LDA predicts that Nb2WO6 (space group P42/mnm) has a theoretical bandgap energy of 0.00 eV. GGA-PBE gives CrZrN₂ (space group P-6m2) (remark: not the ground state) a cell volume per atom of 12.9 Å³ per atom. mBJ gives Th₂N₂S (space group I4/mmm) a me* of 1.22 m_0. MEAM (force field) predicts that MgLi₇ (space group P-6m2) (+2.4% equibiaxial strain in (0001), other strain components zero) has an E_strained − E_unstrained of 2.579 meV/atom and a mean in-plane stress σ∥ (positive = tensile) of 0.784 GPa.